Crystal & Space group & Case & Theory & Result \\
\hline
AlY2Zn(110) slab & Fm-3m, no. 225 & slab thickness = 5.0 Å & r2SCAN & work function 3.39 eV \\
HgLaPd & P31m, no. 157 & - & r2SCAN & lattice constant a 7.822 Å; lattice constant c 4.041 Å \\